Crystal; Symmetry; Case; Theory; Remark; Result; experiment
NiPt5Fe2; I4/mmm; biaxial ε∥ = -1.2%, (001) plane; r2SCAN; -; "DOS within ~0.2 eV of EF 0.654 states/eV per atom; spin polarization around the Fermi energy -38.54 %; maximum local spin moment 3.522 Bohr magnetons; E(ε) − E(0) 4.009 meV/atom; mean biaxial stress (tension positive) -3.895 GPa"; -
AgIO3; R3m; -; PBEsol; doubtful: the cell is unstable against strain in DFT; "C11 12.35 GPa; C12 46.07 GPa; C13 8.18 GPa; C33 37.23 GPa; C44 -9.03 GPa"; -
In2Ga2Al3P7; R3m; -; r2SCAN; -; electron band mass 0.39 m_e; -
TaPd2; Immm; biaxial ε∥ = -1.5%, (100) plane; WC; -; "DOS within ~0.2 eV of EF 0.585 states/eV per atom; Fermi velocity averaged over the Fermi surface 4.907 10⁵ m/s"; -
Mg6Hf2ZrIn3; C2/m; -; HSE06; -; E_form -0.17 eV/atom; -
Pb3SnSe4; R-3m; -; PBEsol; -; wavenumber of the lowest-lying optical phonon at the Brillouin zone centre (negative if imaginary) 39.97 1/cm; -
MgZr3O; Pm-3m; -; r2SCAN; -; atomic volume 18.3 Å3/atom; -
InAl2P2Bi; I-4m2; -; CAM-B3LYP; -; calculated VBM–CBM gap 3.82 eV; -
cadmoselite (CdSe); -; under uniaxial strain of +1% in the [1-100] direction; PBEsol; -; calculated VBM–CBM gap 0.51 eV; unstrained CdSe (hexagonal, P63mc): band gap = 1.7 eV
AgInGeSe4; I-4; +0.5% uniaxial strain along [001]; r2SCAN; -; "E(ε) − E(0) 0.056 meV/atom; uniaxial stress σ (positive in tension) 0.133 GPa"; -
Ag2Au2SnPbO4; C2; -; PBEsol; -; "shear modulus (VRH average) 15.87 GPa; polycrystalline Young's modulus (Hill) 43.74 GPa; Γ-point frequency of the computational cell's topmost phonon branch 535.6 1/cm; enthalpy of mixing ΔH_mix from the C2/c end members AgAuPbO2 and AgAuSnO2 -3.636 meV/atom; Poisson's ratio νH in the Hill approximation 0.379; longitudinal wave speed cL in a polycrystal 2.860 km s⁻¹"; -
Nb8Ir; I4/mmm; -; PBEsol; -; bulk modulus 206 GPa; -